First-principles data

r2SCAN run on orthorhombic CuPtCoTi (Pmmm, #47), point defect Li_Cu, 1-in-8 replacement finished: D(E) averaged from about 0.4 eV below to about 0.4 eV above E_F = 0.372 states/eV per atom
vdW-DF-C09 run on Co2Al5 (P63/mmc), Zn substituting for Co (6-fold site), 1 in 8 finished: D(E) averaged from about 0.4 eV below to about 0.4 eV above E_F = 0.327 states/eV per atom
rVV10 run on trigonal Mo3TiS7Te (P3m1, #156), point defect O_i^{0}, supercell of 36 atoms (remark: doubtful: the average over energy may be far from the value at the Fermi level itself, and can even change the other way) finished: D(E) averaged from about 0.4 eV below to about 0.4 eV above E_F = 0.177 states/eV per atom
HSEsol run on orthorhombic Ga3Ir4ScLa2 (C222, #21), point defect Ba_La, 1-in-6 replacement finished: D(E) averaged from about 0.4 eV below to about 0.4 eV above E_F = 0.406 states/eV per atom
PBEsol run on rhombohedral Ti8C4N (R-3m, #166), point defect Mo_Ti (4-fold site), 1-in-16 replacement finished: D(E) averaged from about 0.4 eV below to about 0.4 eV above E_F = 0.469 states/eV per atom
LDA run on cubic TaTi3N (Pm-3m, #221), point defect S_N, 1-in-8 replacement finished: D(E) averaged from about 0.4 eV below to about 0.4 eV above E_F = 0.705 states/eV per atom
BEEF-vdW run on trigonal In3AgPtIrY3 (P3, #143) finished: D(E) averaged from about 0.4 eV below to about 0.4 eV above E_F = 0.570 states/eV per atom
r²SCAN+rVV10+SOC run on cubic AlTi3C (Pm-3m, #221), point defect Zn_Al, 1-in-8 replacement finished: D(E) averaged from about 0.4 eV below to about 0.4 eV above E_F = 0.605 states/eV per atom
HISS run on tetragonal CuNiCaSi2 (I-4m2, #119), point defect N_i^{0}, supercell of 25 atoms finished: D(E) averaged from about 0.4 eV below to about 0.4 eV above E_F = 0.287 states/eV per atom
LDA run on trigonal NbHg2F6 (P-31m, #162) finished: D(E) averaged from about 0.4 eV below to about 0.4 eV above E_F = 0.093 states/eV per atom
LDA run on Ag4In5 (C2/m), Pb substituting for In (10-fold site), 1 in 15 finished: D(E) averaged from about 0.4 eV below to about 0.4 eV above E_F = 0.326 states/eV per atom
MN12-SX run on hexagonal Al3Au2Y3 (P-62m, #189), point defect Pt_Au, x_Pt = 25% finished: D(E) averaged from about 0.4 eV below to about 0.4 eV above E_F = 0.574 states/eV per atom